Simulation summary

Task: estimate the DFT-r2SCAN result for Fe$_{7}$Nb$_{2}$Ta$_{4}$H$_{3}$ in R32.
Answer: largest atomic magnetic moment 2.65 μB, net magnetization 0.00 T, absolute DOS spin polarization at E$_{F}$ 0.00 % and energy gain of the FM state over the most stable alternative spin configuration -26 meV per magnetic atom

Task: estimate the r2SCAN+rVV10 result for CmSI in P21/c.
Answer: largest atomic magnetic moment 6.71 μB, net magnetization 0.00 T and energy gain of the FM state over the most stable alternative spin configuration -9 meV per magnetic atom

Q: What does DFT-r2SCAN give for V4ZnSi3 in R3?
A: The largest atomic magnetic moment is 0.75 μB, the net magnetization is 0.00 T, the absolute DOS spin polarization at E$_{F}$ is 0.00 % and the energy gain of the FM state over the most stable alternative spin configuration is -8 meV per magnetic atom.

Task: estimate the r2SCAN+U result for ZrSc$_{11}$Fe$_{2}$Cu$_{10}$O$_{25}$N in Pm.
Answer: largest atomic magnetic moment 3.69 μB, net magnetization 0.00 T and energy gain of the FM state over the most stable alternative spin configuration -340 meV per magnetic atom

Q: What does DFT-r2SCAN give for Pd$_{2}$Ti$_{4}$La in P$\bar{3}$m1?
A: The largest atomic magnetic moment is 0.53 μB, the net magnetization is 0.00 T, the absolute DOS spin polarization at E$_{F}$ is 0.00 % and the energy gain of the FM state over the most stable alternative spin configuration is -14 meV per magnetic atom.

Task: estimate the r2SCAN+rVV10 result for GaFeMnTi in F$\bar{4}$3m.
Answer: largest atomic magnetic moment 3.28 μB, net magnetization 0.91 T, absolute DOS spin polarization at E$_{F}$ 2 % and energy gain of the FM state over the most stable alternative spin configuration 127.7 meV per magnetic atom

Q: What does DFT-r2SCAN give for Pd$_{2}$Fe in Cmmm?
A: The largest atomic magnetic moment is 3.40 μB, the net magnetization is 1.07 T, the absolute DOS spin polarization at E$_{F}$ is 59 % and the energy gain of the FM state over the most stable alternative spin configuration is 42 meV per magnetic atom.

Q: What does PBE0 give for lammerite (Cu$_{3}$As$_{2}$O$_{8}$)?
A: The largest atomic magnetic moment is 0.78 μB, the net magnetization is 0.00 T and the energy gain of the FM state over the most stable alternative spin configuration is -6 meV per magnetic atom.